BaFe2Ge2 [I4/mmm] was studied in r²SCAN, where its shear modulus equals 35 GPa and its Young's modulus equals 85 GPa. Within PET-MAD, harmonic, on a structure that the potential relaxed and DFT didn't, BaAuInO₄ [No. 52] is found to have a lowest optical phonon at Γ (negative if imaginary) by a learned potential of 48 cm⁻¹, a highest phonon at Γ without the LO shift by a learned potential of 610 cm⁻¹, a lowest phonon among the waves that double the cell (negative if imaginary) by a learned potential of 35 cm⁻¹, a most imaginary phonon (negative, or 0 if there is none) by a learned potential of 0 cm⁻¹, a top of the phonon spectrum by a learned potential of 620 cm⁻¹ and a mean phonon frequency by a learned potential of 296 cm⁻¹. Sr2NiRh2 [P-3m1] (double counting: fixed, bands: pbesol, kelvin: 600) was studied in PBEsol+DMFT at 600 K with a fixed double counting, paramagnetic, where its paramagnet's gap by DMFT equals 0.0 eV, its mass enhancement by DMFT equals 1.37, its electronic heat capacity coefficient γ by DMFT, per formula unit equals 31.7 mJ/(mol K²), its paramagnet's largest lasting local moment along one axis by DMFT equals 0.29 μB and its largest instantaneous local moment along one axis by DMFT equals 1.15 μB. β-V₂O₅ [No. 11] was studied in r²SCAN+U+rVV10, where its shear modulus equals 48 GPa and its Young's modulus equals 116 GPa. Within r²SCAN+U+rVV10, Co₂B₆O₉F₃(NO₃) [No. 143] (remark: the magnetic order is undecided) is found to have a largest atomic moment of 2.65 μB, a magnetisation of 0.29 T and a lead of parallel spins over the best other order of 0.0 meV per magnetic atom. Within r²SCAN+rVV10, NaSc3Sb2O8 [P-3m1] is found to have a volume of 16.6 Å³/atom. MnZrO₃ [No. 73] was studied in r²SCAN+U, where its volume equals 12.6 Å³/atom. As measured, ZnS (phase not stated) has a formation enthalpy of -205.98 kJ/mol, or -1.0674 eV/atom (298.15 K). Within r²SCAN+rVV10, ZnS [No. 136] is found to have a formation energy of -0.92 eV/atom. FeNi₄Al₆ [No. 71] was studied in r²SCAN, where its magnetic moment equals 0.00 μB/atom. Mo7S8 [P-1] was studied in r²SCAN, where its formation energy equals -0.72 eV/atom. Within r²SCAN, NaLi₂TlCd₄Co₂S₈ [No. 164] is found to have a volume of 22.0 Å³/atom. BaYNiO₄ [No. 19] was studied in r²SCAN+U, where its magnetic moment equals 0.00 μB/atom. Within r²SCAN, Ti₃V₂Co₂B₁₂ [No. 71] is found to have a magnetic moment of 0.00 μB/atom. Within r²SCAN, Ba₂NiGe₂P₅ [No. 12] is found to have a formation energy of -0.58 eV/atom. K₃Rh₂ [No. 143] was studied in r²SCAN, where its formation energy equals 0.04 eV/atom. ScRuN [No. 123] was studied in r²SCAN, where its density equals 7.19 g/cm³, its energy above competing phases equals 167 meV/atom and its cohesive energy equals 6.32 eV/atom. Within r²SCAN+rVV10, AgNiPS₄ [No. 1] is found to have a density of 4.09 g/cm³, an energy above competing phases of 44 meV/atom, a cohesive energy of 3.74 eV/atom and a states at Fermi level of 0.13 per eV per atom. In the lab, Ge (Fd-3m) shows a surface energy of 1.06 J/m² ({111} implied). The (20-21) surface of hexagonal-diamond Ge [P63/mmc] was studied in r²SCAN, where its surface energy equals 1.03 J/m2. Within r²SCAN, Zr₃PtB₃ [No. 63] is found to have a formation energy of -0.82 eV/atom. La₆Gd₂O₁₁ [No. 194] (transition: Néel) was studied in HSE06 fit to orders, where its Curie-Weiss temperature by the fit to orders in HSE06 equals -88 K. InPaO4 [P4122] was studied in r²SCAN, where its density equals 8.91 g/cm³ and its cohesive energy equals 6.36 eV/atom. Within r²SCAN+rVV10, NiRh₂Sb₃ [No. 187] is found to have a volume of 20.2 Å³/atom. MgIn₂Ga [No. 64] was studied in r²SCAN, where its magnetic moment equals 0.00 μB/atom. Within r²SCAN, YMn₃O₅ [No. 156] is found to have a bulk modulus of 146 GPa. Within r²SCAN, Ba₅YbIn₄F₂₄ [No. 83] is found to have a density of 5.95 g/cm³, an energy above competing phases of 13 meV/atom and a cohesive energy of 4.85 eV/atom. ZrNbO₄ [No. 109] was studied in r²SCAN, where its formation energy equals -3.17 eV/atom. Au2RuO5 [P21/c] was studied in r²SCAN+rVV10, where its volume equals 12.0 Å³/atom. Within r²SCAN, Co2PdZn2 [P4/mmm] is found to have a volume of 12.6 Å³/atom. ScAlNb₂Te₆ [No. 14] was studied in r²SCAN+rVV10 (remark: the magnetic order is undecided), where its magnetic moment equals 0.03 μB/atom. Ag₅TiS₄ [No. 2] was studied in r²SCAN+rVV10, where its density equals 6.21 g/cm³, its energy above competing phases equals 98 meV/atom, its cohesive energy equals 3.73 eV/atom and its states at Fermi level equals 0.24 per eV per atom. Within r²SCAN+U, Mg4Ni2GeO8 [I4/mmm] is found to have a volume of 9.8 Å³/atom. C₅H₅N₃S₃ [No. 15] was studied in HSE06+D3, where its calculated least direct gap equals 3.22 eV, its density equals 1.73 g/cm³ and its energy above competing phases equals 194 meV/atom.